ordered In0.5Al0.5N in P3m1, (11-20)-oriented surface, thickness t = 8.3 Å
functional: PBE+D3(BJ)
remark: doubtful: it includes the strain energy of another functional's geometry
γ_surf: 1.67 J m⁻²

ordered Ge1.5Si1.5N4 in R-3m, neutral Ge_Si (4-fold site), 28-atom cell, chemical potentials of the pure elements
functional: GGA-PBE
formation energy: 1.88 eV